DFT results

## SrNiRuGe2 in I-4m2, +1.5% biaxial strain in the (001) plane
r²SCAN+rVV10 results
volume: 18.5 Å³/atom

## Hf₃Sb in Pm-3m
rev-vdW-DF2 results
volume: 21.1 Å³/atom

## Br₂Rb in I4/mmm
r²SCAN+D3(BJ)-ATM+SOC results
volume: 39.0 Å³/atom

## Na3Mg2BiO6 in C2/m
HSE06 results
volume: 11.5 Å³/atom

## L10 CdPt
HSE12 results
volume: 17.0 Å³/atom

## GaMgPd₂ in Fm-3m
PET-OMAD-S (machine-learned potential) results
volume: 14.7 Å³/atom

## KGeSb in P63mc
PBEsol results
volume: 31.1 Å³/atom

## BeS₆Zn₅ in P3m1
r2SCAN results
volume: 18.7 Å³/atom